Calculated properties

Crystal  System  Theory  Remark  Result
the reaction Ti(CH3)Cl3* → Ti(CH2)Cl3* + H* on Al-terminated Al3Ti(110)  -  RPBE//rev-vdW-DF2  this method puts whole depositions too far uphill  ΔrE for separately adsorbed species 0.57 eV
(0001) face of beta-Si3N4 carrying 6.0 NH2 sites and 6.0 NH sites per nm²  band of the symmetric Si-Cl stretch of Cl bonded to Si (mixed with the skeletal bend at Si bonded to C, two Cl and N; one mode per cell) at the reacting site after the step N-H* + Si(nPr)Cl3 → N-Si(nPr)Cl2* + HCl, in-plane cell area of 1.5 nm²  r2SCAN+rVV10  the product may have lower forms; less sure, as it couples to atoms that were held  portion of the band attributable to the stated motion 54 %
Nb_5/Ge(100)-p(2×2), clean, asymmetric dimers  most stable isomer lying flat on the surface  r2SCAN+rVV10  may include a change of the surface itself; an atom lies within the surface; the flat form isn't level  shortest intracluster Nb–Nb distance 2.18 Å; nearest-neighbor distance to a surface Ge atom 2.59 Å; Bader charge transfer from the cluster to the support (positive when the cluster loses electrons) 2.55 e; net Hirshfeld spin moment of the cluster 0.8 μB; adhesion energy of the cluster to the support, without cluster relaxation energy (positive = attractive) 14.18 eV
gaseous TeO3  name: tellurium trioxide  binary-encounter-Bethe (BEB) theory on Hartree-Fock orbitals with an ωB97M-V threshold  not checked against measurements  electron-impact ionization rate constant (Maxwellian EEDF, Te = 2 eV) 4.1e-17 m³/s; electron-impact ionization rate constant (Maxwellian EEDF, Te = 3 eV) 5.6e-16 m³/s